Compound & Space group & System & Functional & Result & experiment \\
\hline
CdMn$_{3}$S$_{4}$ & P3m1, trigonal & - & r2SCANh & mean atomic volume 22.8 Å³/atom & - \\
Mg$_{3}$GeO$_{5}$ & Pmma, orthorhombic & - & r2SCAN & magnetization M 0.00 Bohr magnetons per atom & - \\
NaAl$_{22}$As$_{13}$Te$_{14}$ & F$\bar{4}$3m, cubic & - & HSE06 & magnetization M 0.00 Bohr magnetons per atom & - \\
rhombohedral diantimony tritelluride & R$\bar{3}$m, rhombohedral & - & r2SCAN+rVV10 & magnetization M 0.00 Bohr magnetons per atom & - \\
KSbS$_{2}$ & C2/c, monoclinic & - & r2SCAN+rVV10 & mean atomic volume 28.6 Å³/atom & - \\
Ni2HfO5 & Pbam & - & r2SCAN+U & computed lowest direct bandgap 0.87 eV & - \\
V$_{7}$Tc$_{7}$Ni$_{3}$Al$_{4}$B$_{14}$ & Amm2, orthorhombic & (111) surface, nonmagnetic calculation & r2SCAN & surface energy per unit area 2.45 J/m^2 & - \\
ZrTi3CrMn3Fe4 & Cm & (110) surface & r2SCAN & surface energy per unit area 2.29 J/m^2 & - \\
diiron trisulfide & R$\bar{3}$c, rhombohedral & - & r2SCAN+rVV10 & magnetization M 0.00 Bohr magnetons per atom & - \\
Sc3N & P-3m1 & - & r2SCAN & largest local moment 0.53 μ_B; saturation magnetisation μ_0M_s 0.00 T; magnitude of the spin polarization at the Fermi level 0.00 %; E(lowest non-FM order) − E(FM) -32.5 meV per magnetic atom & - \\
Mg$_{2}$NF & R$\bar{3}$m, rhombohedral & - & r2SCAN & ρ 3.08 g/cc; formation energy ΔE$_{cp}$ relative to the most competing phases 104 meV per atom; cohesive energy of the solid 4.19 eV/atom & Mg2NF (tetragonal, I41/amd): density 3.07 g/cm³ (X-ray density, powder X-ray diffraction) \\
Bi2ZnFeTe5 & P-3m1 & - & r2SCAN+rVV10 & largest local moment 3.37 μ_B; saturation magnetisation μ_0M_s 0.00 T & - \\
ferric antimonate & Cmmm, orthorhombic & - & r2SCAN+U+rVV10 & formation energy from the elements -1.70 eV/atom & - \\
B1 Er1 H6 & Ibam, No. 72 & - & r2SCAN+rVV10 & ρ 4.56 g/cc; formation energy ΔE$_{cp}$ relative to the most competing phases 42 meV per atom & - \\
MgCr$_{3}$Se$_{4}$ & Pm$\bar{3}$m, cubic & - & r2SCAN & G-modulus 46 GPa; Young modulus 115 GPa & - \\
PtWSe3 & P312 & - & r2SCAN+rVV10 & mean atomic volume 20.9 Å³/atom & - \\
YCu$_{5}$S$_{4}$ & C2/c, monoclinic & - & r2SCAN+rVV10 & formation energy from the elements -0.76 eV/atom & - \\
W$_{3}$Mo$_{4}$Mn & Im$\bar{3}$m, cubic & - & r2SCAN & mean atomic volume 15.5 Å³/atom & - \\
Co4Ni4Pd & I4/mmm & - & r2SCAN & largest local moment 2.01 μ_B; saturation magnetisation μ_0M_s 1.22 T; magnitude of the spin polarization at the Fermi level 71 %; E(lowest non-FM order) − E(FM) 103 meV per magnetic atom & - \\
Mn$_{3}$Ir$_{7}$Al$_{6}$ & P4mm, tetragonal & - & r2SCAN & G-modulus 111 GPa; Young modulus 283 GPa & - \\
Cu5SeS4 & I4/mmm & - & r2SCAN+rVV10 & ρ 5.96 g/cc; formation energy ΔE$_{cp}$ relative to the most competing phases 95 meV per atom; cohesive energy of the solid 3.74 eV/atom; total density of states (TDOS) at E$_{F}$ 0.52 per eV per atom & - \\
Ge$_{2}$TaO$_{6}$ & C2, monoclinic & - & r2SCAN & magnetization M 0.00 Bohr magnetons per atom & - \\
Na$_{2}$Mn$_{3}$SiO$_{6}$ & P$\bar{3}$1m, trigonal & - & r2SCAN+U & G-modulus 59 GPa; Young modulus 152 GPa & - \\
In1 N4 Ta1 Zr1 & Imma, No. 74 & - & r2SCAN & mean atomic volume 13.2 Å³/atom & - \\